According to r2SCAN+rVV10 shifted to the HSE06 gap, tetragonal Cs2SnI5Br [I4mm, no. 107] has a calculated absorption onset energy minus bandgap of 0.50 eV, an absorption threshold for vertical transitions at α = 10 μm⁻¹ of 4.67 eV, an α_direct at λ = 589 nm of 6.7 per μm and a photovoltaic efficiency limit of a 0.5 μm film from direct optical transitions of 20.5 %.